First-principles data

TiSe3 (titanium triselenide) (P2_1/m, no. 11), pair of Se_Ti and Ti_Se antisite defects, charge: 0 by r2SCAN+rVV10 (remark: ends as another defect, in which an exchanged atom lies far from the site that it was given) → energy to exchange two nearby atoms 2.97 eV
Sc4Bi2O(101) surface (I4/mmm, no. 139), top layer Bi, then Sc and, on the other side, top layer Sc, then ScO by r2SCAN meta-GGA → mean surface energy 1.05 J/m², mean tensile surface stress averaged over directions 1.5 N/m
ZnAsF5 (C2/c, no. 15), native zinc interstitial by DD-RSH-CAM (remark: further charges may be stable; From another starting structure this defect rearranged the whole cell, so a lower form exists, its energies are upper limits, and its levels may be wrong) → transition level above valence band (+2/0) 5.50 eV, transition level below conduction band (+2/0) 3.71 eV
KCeSiS4 (P21/m), (001) surface, ending in K over S by r2SCAN+rVV10 → surface energy 0.3 J/m2
rutile TiO2 (P42/mnm), vacancy of Ti next to interstitial H by HSE06 hybrid DFT (remark: sensitive to the host's soft mode) → binding energy (positive if they attract) (Fermi level at mid-gap) 0.59 eV, binding energy (positive if they attract) (Fermi level at the host's own trapped electron's level) 0.47 eV
SrPdF4(100) surface (I4/mcm, no. 140), top layer 2 F, then SrPd by r2SCAN meta-GGA → tensile surface stress averaged over directions 0.2 N/m
BaBiBS4 (C2/m, no. 12), sulfur on the boron site by HSE06 hybrid DFT → transition level above valence band (+1/-1) 1.46 eV, transition level below conduction band (+1/-1) 1.32 eV
MoAlB MAB phase, pair of Al_Mo and Mo_Al antisite defects, charge: 0 by r2SCAN meta-GGA → energy to exchange two nearby atoms 3.20 eV
Ca3Zn8(001) surface (Immm, no. 71), top layer Ca, then Zn and, on the other side, top layer Zn, then Zn and Ca by r2SCAN meta-GGA → mean surface energy 1.08 J/m², mean tensile surface stress averaged over directions 0.3 N/m
LaHCl2 (R3m) by r2SCAN+rVV10 → exfoliation energy 11.8 meV/Å², exfoliation energy 42 meV/atom, layer ionisation energy 7.92 eV, layer electron affinity 3.19 eV
Ba3S4I2 (C2/c), interstitial H, in the growth that favours it most by r2SCAN+rVV10 with HSE06 band edges → formation energy with Fermi level at valence band top (charge +1) 0.22 eV, formation energy with Fermi level at valence band top (charge 0) 1.56 eV, formation energy with Fermi level at valence band top (charge -1) 2.58 eV
Ca2PtRhO6(010) surface (C2/m, no. 12), top layer Ca2PtRhO6, then Ca2PtRhO6 by r2SCAN meta-GGA → moment within spheres of topmost atoms (Rh) 0.38 μB